[SevenNet-l3i5 (machine-learned potential)] NiCuTe [F-43m], at 10 GPa (remark: without LO-TO splitting): highest optical phonon frequency at Γ = 199 cm⁻¹